DFT results

With harmonic transition-state theory on RPBE//rev-vdW-DF2, we obtain for the reaction CH3CH2OH* + F* → CH3CH2O* + HF* on Mo(110) (remark: a lower minimum lies just before the saddle) a log10 of the forward rate constant in s⁻¹ at 200 °C, per site at unit coverages of 9.1, a log10 of the forward rate constant in s⁻¹ at 300 °C, per site at unit coverages of 9.8 and a log10 of the forward rate constant in s⁻¹ at 400 °C, per site at unit coverages of 10.3.

Calculations on the reaction H<sub>2</sub>* + O* → OH* + H* on Ru(10-15) with harmonic transition-state theory on RPBE//rev-vdW-DF2 yield a log10 of the forward rate constant in s⁻¹ at 200 °C, per site at unit coverages of 1.6, a log10 of the forward rate constant in s⁻¹ at 300 °C, per site at unit coverages of 3.4, a log10 of the forward rate constant in s⁻¹ at 400 °C, per site at unit coverages of 4.7 and a log10(k<sub>rev</sub>/s⁻¹) at 300 °C, per site at unit coverages of 2.0.